Calculated properties

crystal; functional; remark; result
Ge-S-Se-Si glass (30 at.% S, 29 at.% Se and 8 at.% Si, balance Ge); r2SCAN+rVV10; a learned potential made the glass; "harmonic phonon specific heat at 100 K 0.248 kJ/(kg K); harmonic phonon specific heat at 150 K 0.312 kJ/(kg K); harmonic phonon specific heat at 200 K 0.349 kJ/(kg K); harmonic phonon specific heat at 250 K 0.371 kJ/(kg K); harmonic phonon specific heat at 300 K 0.385 kJ/(kg K); harmonic phonon specific heat at 400 K 0.401 kJ/(kg K)"
Te-Ge-Sb glass (27 at.% Ge and 18 at.% Sb, balance Te); r2SCAN+rVV10; "a learned potential made the glass; this method failed its lab check; its conductivities tend to be low"; "κAF(100 K) 0.147 W/m·K; κAF(150 K) 0.153 W/m·K; κAF(200 K) 0.155 W/m·K; κAF(250 K) 0.156 W/m·K; κAF(400 K) 0.158 W/m·K; κAF(500 K) 0.158 W/m·K"
Si26.8Al8.5O61.5N3.2 glass; r2SCAN+rVV10; "a learned potential made the glass; this method failed its lab check; its conductivities tend to be low"; "Allen-Feldman thermal conductivity at 300 K 0.948 W/m·K; thermal diffusivity (300 K) 0.535 mm²/s"
W-Ni-P-B glass (25 at.% Ni, 25 at.% P and 17 at.% B, balance W); r2SCAN; "a learned potential made the glass; not converged"; S(300 K) -1.6 uV/K
Te-Ge-Ga glass (13 at.% Ge and 9 at.% Ga, balance Te); HSE06; a learned potential made the glass; calculated band gap excluding tail states 1.312 eV
Co-B-P glass (12 at.% B and 11 at.% P, balance Co); r2SCAN; a learned potential made the glass; ρ 8.15 g/cc
Si-Mg-O glass (cation ratio Si:Mg = 60:40); r2SCAN+rVV10; "a learned potential made the glass; this method failed its lab check; its conductivities tend to be low"; "κAF(100 K) 0.488 W/m·K; κAF(150 K) 0.701 W/m·K; κAF(200 K) 0.848 W/m·K; κAF(250 K) 0.950 W/m·K; κAF(400 K) 1.12 W/m·K; κAF(500 K) 1.18 W/m·K"
B19.8Si19.8O42.2N18.1 glass; r2SCAN+rVV10; "a learned potential made the glass; the cells have voids"; "harmonic phonon specific heat at 500 K 1.08 kJ/(kg K); harmonic phonon specific heat at 600 K 1.16 kJ/(kg K)"